{"compound": "3C-CSi", "system": "Au-for-Si substitution, 1×10^20 uncharged defects per cm³, each with 3 unpaired electrons", "method": "PBEsol (partly with r²SCAN force constants) + T-matrix and Boltzmann transport", "remark": "the same calculation in r2SCAN missed its lab check; leaves out scattering by the defect's spin or reorientation; from a small supercell, whose images affect the defect strongly", "mean phonon-defect scattering rate at 2 THz (mass perturbation only) [ns⁻¹]": 4.8, "mean phonon-defect scattering rate at 3 THz (mass perturbation only) [ns⁻¹]": 77, "mean phonon-defect scattering rate at 4 THz (mass perturbation only) [ns⁻¹]": 800, "mean phonon-defect scattering rate at 6 THz (mass perturbation only) [ns⁻¹]": 110, "mean phonon-defect scattering rate at 8 THz (mass perturbation only) [ns⁻¹]": 64, "mean phonon-defect scattering rate at 12 THz (mass perturbation only) [ns⁻¹]": 69}
{"compound": "rhombohedral GaInO4Zn", "space_group": "R3m, rhombohedral", "system": "Na-for-In substitution, modeled as ordered, q = -2 defects at 1E20/cm³, no phonon scattering by electrons or holes", "method": "HSE06 (partly with r²SCAN force constants) + T-matrix and Boltzmann transport", "remark": "the same calculation in r2SCAN missed its lab check on dopants that give free carriers; the change in the bonds probably reaches beyond the atoms calculated; the real, disordered material conducts heat much less well", "mean phonon-defect scattering rate at 0.5 THz (mass perturbation only) [ns⁻¹]": 0.0090, "mean phonon-defect scattering rate at 1 THz (mass perturbation only) [ns⁻¹]": 0.13, "mean phonon-defect scattering rate at 1.5 THz (mass perturbation only) [ns⁻¹]": 0.66, "mean phonon-defect scattering rate at 2 THz (mass perturbation only) [ns⁻¹]": 1.6, "mean phonon-defect scattering rate at 3 THz (mass perturbation only) [ns⁻¹]": 12, "mean phonon-defect scattering rate at 4 THz (mass perturbation only) [ns⁻¹]": 27}
{"compound": "α-Al2O3", "space_group": "R-3c, rhombohedral", "system": "Ta-for-Al substitution, N_defect = 1e20 cm^-3, charge state +2, free-carrier scattering omitted", "method": "r²SCAN + T-matrix and Boltzmann transport", "remark": "this method missed its lab check on dopants that give free carriers", "mean phonon-defect scattering rate at 2 THz (mass perturbation only) [ns⁻¹]": 4.0, "mean phonon-defect scattering rate at 3 THz (mass perturbation only) [ns⁻¹]": 61, "mean phonon-defect scattering rate at 4 THz (mass perturbation only) [ns⁻¹]": 560, "mean phonon-defect scattering rate at 6 THz (mass perturbation only) [ns⁻¹]": 88, "mean phonon-defect scattering rate at 8 THz (mass perturbation only) [ns⁻¹]": 70, "mean phonon-defect scattering rate at 12 THz (mass perturbation only) [ns⁻¹]": 43}
{"compound": "zinc-blende InP", "system": "Au-for-In substitution, N_defect = 1e20 cm^-3, charge state -2, free-carrier scattering omitted", "method": "r²SCAN + T-matrix and Boltzmann transport", "remark": "this method missed its lab check on dopants that give free carriers", "mean phonon-defect scattering rate at 0.5 THz (mass perturbation only) [ns⁻¹]": 0.029, "mean phonon-defect scattering rate at 1 THz (mass perturbation only) [ns⁻¹]": 0.91, "mean phonon-defect scattering rate at 1.5 THz (mass perturbation only) [ns⁻¹]": 24, "mean phonon-defect scattering rate at 2 THz (mass perturbation only) [ns⁻¹]": 23, "mean phonon-defect scattering rate at 3 THz (mass perturbation only) [ns⁻¹]": 13}
{"compound": "wurtzite AlN", "space_group": "P6_3mc, hexagonal", "system": "Mo-for-Al substitution, N_defect = 1e20 cm^-3, charge state +3, free-carrier scattering omitted", "method": "HSE06 (partly with r²SCAN force constants) + T-matrix and Boltzmann transport", "remark": "the same calculation in r2SCAN missed its lab check on dopants that give free carriers; from a small supercell, whose images affect the defect strongly", "mean phonon-defect scattering rate at 2 THz (mass perturbation only) [ns⁻¹]": 0.98, "mean phonon-defect scattering rate at 3 THz (mass perturbation only) [ns⁻¹]": 7.6, "mean phonon-defect scattering rate at 4 THz (mass perturbation only) [ns⁻¹]": 51, "mean phonon-defect scattering rate at 6 THz (mass perturbation only) [ns⁻¹]": 190, "mean phonon-defect scattering rate at 8 THz (mass perturbation only) [ns⁻¹]": 60, "mean phonon-defect scattering rate at 12 THz (mass perturbation only) [ns⁻¹]": 64}
{"compound": "β-Ga2O3", "space_group": "C2/m, monoclinic", "system": "Cu-for-Ga substitution, Ga_oct site, q = 0, total spin moment 2 μB per defect, 1×10²⁰ defects cm⁻³", "method": "r²SCAN + T-matrix and Boltzmann transport", "remark": "this method missed its lab check; leaves out scattering by the defect's spin or reorientation", "mean phonon-defect scattering rate at 1.5 THz (mass perturbation only) [ns⁻¹]": 0.0034, "mean phonon-defect scattering rate at 2 THz (mass perturbation only) [ns⁻¹]": 0.013, "mean phonon-defect scattering rate at 3 THz (mass perturbation only) [ns⁻¹]": 0.065, "mean phonon-defect scattering rate at 4 THz (mass perturbation only) [ns⁻¹]": 0.55, "mean phonon-defect scattering rate at 6 THz (mass perturbation only) [ns⁻¹]": 0.83}
{"compound": "diamond (C)", "system": "Hf substitutional, uncharged defects, concentration 1×10^20 cm^-3", "method": "PBEsol (partly with r²SCAN force constants) + T-matrix and Boltzmann transport", "remark": "the same calculation in r2SCAN missed its lab check; from a small supercell, whose images affect the defect strongly", "mean phonon-defect scattering rate at 4 THz (mass perturbation only) [ns⁻¹]": 27, "mean phonon-defect scattering rate at 6 THz (mass perturbation only) [ns⁻¹]": 1400, "mean phonon-defect scattering rate at 8 THz (mass perturbation only) [ns⁻¹]": 230, "mean phonon-defect scattering rate at 12 THz (mass perturbation only) [ns⁻¹]": 73, "mean phonon-defect scattering rate at 16 THz (mass perturbation only) [ns⁻¹]": 55, "mean phonon-defect scattering rate at 24 THz (mass perturbation only) [ns⁻¹]": 80}